Computed values

crystal, space group, functional, remark, result
Ti3Zn3N, Fd-3m, r2SCAN, "metallic, and in good metals electrons carry most of the heat", Pugh's ratio B/G 1.51; speed of sound (longitudinal) 6.70 km s⁻¹; transverse wave speed c_T 3.97 km s⁻¹; Debye sound velocity v_D 4.40 km s⁻¹; T_D 554 K; minimum phonon thermal conductivity 1.5 W/mK
Tl2HgSnCl4, C2/m, r²SCAN+rVV10, -, b-axis hole effective mass 0.37 mₑ; hole effective mass along a direction 6° from [101̄] 0.52 mₑ; hole effective mass at 22° from the normal to the ab plane 0.96 mₑ
CuTa2Se5, Cmcm, r²SCAN+rVV10, -, unscreened plasma energy of the conduction electrons 2.67 eV; unscreened plasma energy (minimum over polarisation directions) 0.46 eV; energy of the lowest plasmon mode 19.93 eV; percentage of solar radiation absorbed by an opaque slab 62 %; VLT (10 nm film) 42 %; width of the hyperbolic region 0.75 eV
Mn₂Fe₂NiIrGa₂, P4̄m2, r2SCAN, -, Ni quadrupolar coupling constant C_Q (absolute value) 7.23 MHz; maximum nickel nuclear quadrupole resonance (NQR) frequency 3.77 MHz; electric field gradient (EFG) V_zz at gallium nuclei -2.64 ×10²¹ V/m²; quadrupole asymmetry parameter for gallium 0.90; Ga quadrupolar coupling constant C_Q (absolute value) 10.9 MHz; maximum gallium nuclear quadrupole resonance (NQR) frequency 6.15 MHz
TaFeCoPt, Pmmm, r2SCAN, -, mean Bader basin volume V_Bader of Ta 12.6 Å3; mean Bader basin volume V_Bader of Fe 11.0 Å3; mean Bader basin volume V_Bader of Co 11.7 Å3; mean Bader basin volume V_Bader of Pt 18.5 Å3
CoNi2Pt6, P-1, r2SCAN, -, average net Bader charge per Co atom 0.70 e; average net Bader charge per Ni atom 0.43 e; average net Bader charge per Pt atom -0.26 e
Na₂PbPa₂O₇, Imm2, r2SCAN, -, shortest Pa–O bond length 2.04 Å; shortest Na–O bond length 2.29 Å; shortest Pb–O bond length 2.41 Å
SrAg₂CuCl₆, P1, r²SCAN+rVV10, -, energy separation to the next valence band of the same spin 0.02 eV
BaGa2Te2Se2, Cccm, r²SCAN+rVV10, -, shortest Ga–Se bond length 2.42 Å; shortest Ga–Te bond length 2.63 Å; shortest Ba–Se bond length 3.47 Å
AgSnBr₃, P2₁/m, r²SCAN+rVV10, -, in-plane electron effective mass 0.43 mₑ; n-type DOS effective mass 0.93 mₑ; N_C (300 K) 2.3e+19 cm⁻³; energy difference between the first and second conduction bands 0.02 eV; effective mass of a hole (m*_h) 2.0 mₑ; hole mass m_h along the layers 1.6 mₑ
SbP₅O₁₄, Pnma, r2SCAN, -, shortest P–O bond length 1.45 Å; shortest Sb–O bond length 2.19 Å
YSc₂In, Immm, r2SCAN, -, real permittivity ε′ at 633 nm 0.35; imaginary part of the dielectric constant at a wavelength of 633 nm 18